As substituting for P (5-fold site) in La2Ir2Pt2P3 in I-4m2 (1 in 12) was studied in HSE06, where its ΔE_sub equals 0.57 eV.
Zn replacing Al (Zn_Al) in orthorhombic AlCoFe₂ in Pmmm (1 in every 8 substituted) was studied in vdW-DF2 (remark: doubtful: it includes the strain energy of another functional's geometry), where its ΔE_sub equals 1.11 eV.
Within vdW-DF-cx, S replacing Br (S_Br) in orthorhombic Zr₂BrCl₅ in Amm2 (1 in every 4 substituted) (remark: doubtful: it includes the strain energy of another functional's geometry) is found to have a ΔE_sub of -0.12 eV.
In substituting for Tl in KTlTe2 in I4/mcm (1 in 8) was studied in r2SCAN, where its ΔE_sub equals -0.90 eV.
Sb replacing S (Sb_S) (next to 2 In and 1 Sc) in monoclinic InScS₃ in Cc (1 in every 18 substituted) was studied in LDA (remark: doubtful: it includes the strain energy of another functional's geometry), where its ΔE_sub equals 2.42 eV.
Within MACE-MPA-0 (machine-learned potential), S replacing O (S_O) (next to 2 Ca and 2 Sn) in perovskite SnCaO₃ (1 in every 24 substituted) is found to have a ΔE_sub of 3.66 eV.
Cd replacing Ga (Cd_Ga) (11-fold site) in monoclinic Ga₂Co in P2₁/m (1 in every 24 substituted) was studied in OFR2 (remark: doubtful: it includes the strain energy of another functional's geometry), where its ΔE_sub equals 0.87 eV.
Within MACE-MPA-0 (machine-learned potential), Pb replacing Cd (Pb_Cd) in tetragonal HgCdTe₂ in I-42d (1 in every 8 substituted) is found to have a ΔE_sub of 0.79 eV.
Within HSE06, Mn replacing Ni (Mn_Ni) (4-fold site) in monoclinic Ga₂Ni₄La₂Ca in C2/m (1 in every 12 substituted) is found to have a ΔE_sub of 0.89 eV.
As replacing Se (As_Se) (next to 6 Sn) in trigonal Sn₂SrSe₃ in P-3m1 (1 in every 12 substituted) was studied in optPBE-vdW, where its ΔE_sub equals 1.46 eV.
Within LDA, Hf replacing Zr (Hf_Zr) (8-fold site) in trigonal Zr₅Ge₃O in P-31m (1 in every 30 substituted) (remark: doubtful: it includes the strain energy of another functional's geometry) is found to have a ΔE_sub of 0.15 eV.
Cr replacing Nb (Cr_Nb) in Cr3Si-type AlNb₃ (1 in every 24 substituted) was studied in r2SCAN, where its ΔE_sub equals 0.44 eV.
Within r²SCAN+SOC, Sn replacing Al (Sn_Al) in cubic AlPtNb₆ in Pm-3 (1 in every 4 substituted) is found to have a ΔE_sub of 0.42 eV.
Rb replacing Cs (Rb_Cs) in cubic K₂CsSb (1 in every 8 substituted) was studied in PET-MAD-S 1.6 (machine-learned potential), where its ΔE_sub equals 0.07 eV.
Within PBEsol, Mg substituting for Bi in Ba2Bi2O2Se3 in C2/m (1 in 6) is found to have a ΔE_sub of -0.56 eV.
Within PET-OMat-S (machine-learned potential), Au replacing Zn (Au_Zn) (site 1 of 3) in tetragonal Zn₁₁Sr in I4₁/amd (1 in every 22 substituted) is found to have a ΔE_sub of -0.57 eV.